With DFT-PBEsol, we obtain for the band of the Si-O stretch of OH bonded to Si (mixed with the bend of OH bonded to Si; motion of the slab's own bonds; 6 modes per cell) at the reacting site before the step O-H* + HfCp2Me2 → O-Hf(C5H5)2Me* + CH4 on (101) surface of α-cristobalite SiO2 with 4.9 Q³ silanols/nm² (1.6 nm² surface cell) (remark: such values missed their lab check in r2SCAN+rVV10) a harmonic freq. (intensity-weighted avg.) of 906 1/cm.